Computed values

| compound | symmetry | method | mean plasma frequency [eV] |
|---|---|---|---|
| CrNbSc2C3 | Cmcm | r2SCAN+rVV10, from the Fermi surface | 2.52 |
| Hf6OsBi2 | P-62m | r2SCAN, from the Fermi surface | 3.33 |
| Zn5Au4K3 | P-3m1 | r2SCAN+rVV10, from the Fermi surface | 5.05 |
| Pd3Ba4Si5 | R3 | PBEsol, from the Fermi surface | 1.88 |
| La2CBr | P63/mmc | r2SCAN, from the Fermi surface | 3.11 |
| Rh4Ru2Y7Cl2 | I4/mmm | r2SCAN+rVV10, from the Fermi surface | 3.31 |
| TaAl | P4/mmm | r2SCAN, from the Fermi surface | 5.45 |
| AlV2C MAX phase | P63/mmc | r2SCAN+rVV10, from the Fermi surface | 4.10 |
| GaPt2Fe3 | Cmmm | r2SCAN+rVV10, from the Fermi surface | 5.76 |
| α-V2C | - | r2SCAN, from the Fermi surface | 2.50 |
| GaNiMnGe2 | P4/nmm | r2SCAN, from the Fermi surface | 4.07 |
| Al2Cu3Re | P4/nmm | r2SCAN+rVV10, from the Fermi surface | 5.21 |
| SnCa3N | Pm-3m | r2SCAN, from the Fermi surface | 3.06 |
| V3S | I-42m | r2SCAN+rVV10, from the Fermi surface | 1.94 |
| Sn3Ra | P63/mmc | r2SCAN, from the Fermi surface | 5.04 |
| ThAs2 | I4/mmm | r2SCAN+rVV10, from the Fermi surface | 4.37 |